DFT results

| Compound | Symmetry | System | Functional | Remark | Result |
|---|---|---|---|---|---|
| zircon-type hafnium silicate | - | Si(Hf), charge +2, spin 1, about C1 symmetry, nucleus: O with 1 Si at 1.64 Å and 2 Hf at 2.15 to 2.23 Å, 4.46 Å from the atom with the most spin | r2SCAN on HSE06 geometries | a lower, rearranged state exists | net unpaired spin inside the atomic Voronoi polyhedron 0.120 electrons |
| rutile tin dioxide | P42/mnm, tetragonal | Si(Sn), charge +1, spin 1/2, about C2v symmetry, nucleus: Sn with 6 O at 2.06 to 2.09 Å, 4.87 Å from the atom with the most spin, mean of 4 alike | HSE06 | - | net unpaired spin inside the atomic Voronoi polyhedron 0.000 electrons |
| α-aluminum oxide | R-3c, rhombohedral | In(Al), charge +1, spin 1/2, about C1 symmetry, nucleus: Al with 6 O at 1.85 to 1.97 Å, 3.33 Å from the atom with the most spin | r2SCAN on HSE06 geometries | - | net unpaired spin inside the atomic Voronoi polyhedron -0.002 electrons |
| indium phosphide (InP) | - | v(In)–v(P) center, charge +1, spin 1/2, about Cs symmetry, nucleus: In with 4 P at 2.56 Å, 4.8 Å from the atom with the most spin | HSE06 | - | net unpaired spin inside the atomic Voronoi polyhedron -0.001 electrons; PAW-sphere s spin population of the atom -0.001 electrons; p-orbital spin population in the atom's PAW sphere -0.002 electrons; d contribution to the site's PAW-sphere spin magnetisation 0.001 electrons |
| zinc-blende GaAs | F-43m | vacancy of Ga next to interstitial H, charge -1, spin 1/2, about Cs symmetry, nucleus: Ga with 4 As at 2.46 to 2.49 Å, 2.47 Å from the atom with the most spin, mean of 2 alike | DD-PBE0 on HSE06 geometries | probably depends on the cell's size | net unpaired spin inside the atomic Voronoi polyhedron 0.028 electrons |
| silicon (Si) | - | N(i), charge 0, spin 1/2, about Cs symmetry, nucleus: Si with 1 N at 1.73 Å and 3 Si at 2.29 to 2.65 Å, with the most spin | PBEsol on HSE06 geometries | - | net unpaired spin inside the atomic Voronoi polyhedron 0.292 electrons |
| wurtzite GaN | P63mc | Fe on Ga's site next to interstitial H, charge +1, spin 5/2, about C3v symmetry, nucleus: Ga with 4 N at 1.90 to 2.01 Å and 1 Fe at 2.65 Å, 2.65 Å from the atom with the most spin, mean of 3 alike | PBEsol on HSE06 geometries | - | net unpaired spin inside the atomic Voronoi polyhedron 0.010 electrons |
| 4H-silicon carbide | - | C(i)–O(i) center, 4H polytype, charge -1, spin 1/2, about Cs symmetry, nucleus: Si with 4 C at 1.83 to 1.89 Å, 2.61 Å from the atom with the most spin, mean of 2 alike | DD-PBE0 on HSE06 geometries | - | net unpaired spin inside the atomic Voronoi polyhedron 0.038 electrons |
| quartz (silica) | P3221, trigonal | Os(Si), charge +1, spin 1/2, about C2 symmetry, nucleus: Os with 4 O at 1.80 to 1.83 Å, part of the defect and with the most spin | DD-PBE0 on HSE06 geometries | - | net unpaired spin inside the atomic Voronoi polyhedron 0.664 electrons |
| monoclinic HfO2 | P21/c | S on O's site, charge +3, spin 1/2, on the O site with 3 Hf at a mean 2.08 Å, about C1 symmetry, nucleus: S with 2 O at 1.70 to 1.98 Å and 3 Hf at 2.49 to 2.84 Å, part of the defect and with the most spin | DD-PBE0 on HSE06 geometries | this charge is never the stable one | net unpaired spin inside the atomic Voronoi polyhedron 0.494 electrons |
| Si2N2O | Cmc21 | O on N's site next to a vacancy of Si, charge -2, spin 1/2, about C1 symmetry, nucleus: Si with 1 O at 1.63 Å and 3 N at 1.66 to 1.73 Å, 1.66 Å from the atom with the most spin | HSE06 | - | net unpaired spin inside the atomic Voronoi polyhedron 0.008 electrons; PAW-sphere s spin population of the atom -0.003 electrons; p-orbital spin population in the atom's PAW sphere -0.004 electrons; d contribution to the site's PAW-sphere spin magnetisation 0.009 electrons |
| zinc-blende GaP | F-43m | vacancy of P, charge +2, spin 1/2, about C3v symmetry, nucleus: P with 4 Ga at 2.31 to 2.39 Å, 2.31 Å from the atom with the most spin, mean of 3 alike | HSE06 | this charge is never the stable one | net unpaired spin inside the atomic Voronoi polyhedron 0.015 electrons; p-orbital spin population in the atom's PAW sphere 0.005 electrons; d contribution to the site's PAW-sphere spin magnetisation 0.001 electrons |
| β-silicon nitride | - | N(Si), charge 0, spin 1/2, about C1 symmetry, nucleus: Si with 4 N at 1.71 to 1.77 Å, 2.63 Å from the atom with the most spin | PBEsol on HSE06 geometries | - | net unpaired spin inside the atomic Voronoi polyhedron 0.015 electrons |
| baddeleyite (zirconium dioxide) | - | C(O)–v(O) center, charge -1, spin 1/2, on the O site with 4 Zr at a mean 2.21 Å and the O site with 3 Zr at a mean 2.09 Å, about C1 symmetry, nucleus: Zr with 5 O at 2.07 to 2.32 Å and 1 C at 2.10 Å, 3.47 Å from the atom with the most spin | PBEsol on HSE06 geometries | - | net unpaired spin inside the atomic Voronoi polyhedron 0.161 electrons |
| beta-gallium(III) oxide | - | C(O), charge +1, spin 1/2, on the O site with 3 Ga at a mean 1.87 Å, about Cs symmetry, nucleus: Ga with 5 O at 1.91 to 2.10 Å and 1 C at 2.27 Å, 2.27 Å from the atom with the most spin | HSE06 | this charge is never the stable one | net unpaired spin inside the atomic Voronoi polyhedron 0.075 electrons; PAW-sphere s spin population of the atom 0.013 electrons; p-orbital spin population in the atom's PAW sphere 0.033 electrons; d contribution to the site's PAW-sphere spin magnetisation 0.023 electrons |
| zincblende GeSi | F-43m, cubic | v(Ge), an ordered alloy, charge -2, spin 1, about D2d symmetry, nucleus: Ge with 4 Si at 2.41 to 2.51 Å, 2.51 Å from the atom with the most spin, mean of 4 alike | DD-PBE0 on HSE06 geometries | a lower, rearranged state exists; the state is in doubt | net unpaired spin inside the atomic Voronoi polyhedron 0.061 electrons |
| rutile (titanium dioxide) | - | H(i), charge 0, spin 1/2, about C1 symmetry, nucleus: Ti with 6 O at 1.88 to 2.02 Å, 2.83 Å from the atom with the most spin | PBEsol on HSE06 geometries | - | net unpaired spin inside the atomic Voronoi polyhedron 0.155 electrons |
| C | Fd-3m | Cl on C's site, charge +2, spin 1/2, about C3v symmetry, nucleus: C with 4 C at 1.52 to 1.54 Å, 3.67 Å from the atom with the most spin, mean of 3 alike | r2SCAN on HSE06 geometries | - | net unpaired spin inside the atomic Voronoi polyhedron 0.010 electrons |